At the rev-vdW-DF2 level, the reaction CH3* → CH2* + H* on Rh(211) precovered with 7.5 CH3 per nm² (1.07 nm² cell) (remark: the layer rearranges into a higher form than its reference, and a lower one may exist) shows a length of the breaking C-H bond in the transition state of 1.49 angstrom, a rigid-slab imaginary frequency at the first-order saddle point, given as a positive number of 633 1/cm, a total net Bader charge of the adsorbed species in the TS geometry of -0.19 e and a zero-point energy correction to the forward activation energy of -0.18 eV.